First-principles data

We ran PBE on Ga3Y (Pm-3m) (remark: doubtful) and found that its mean Fermi velocity is 7.628 10⁵ m/s.